Simulation summary

DFT-r2SCAN gives PbSnSSe [R3m] (at p = 2 GPa) a volumetric change of -3.934 %.
DFT-r2SCAN gives the scandium zinc oxide Sc2ZnO4 [R3m] (at p = 4 GPa) a volumetric change of -2.306 %.
DFT-PBEsol gives the niobium tungsten ruthenium silicide NbWRu6Si4 [I4/mmm] (at p = 2 GPa) a volumetric change of -0.689 %.
r²SCAN+D3(BJ) predicts that InGa7Se6S2 [P3m1] (at p = 1 GPa) has a volumetric change of -3.167 %.